Calculated properties

double perovskite Ba2YBiO6
functional: r2SCAN
remark: the crystal is unstable
reaction energy for O2 evolution: 3.81 eV per molecule

BCl3 in P63/m
functional: r²SCAN+rVV10
E_latt: 41.6 kJ mol⁻¹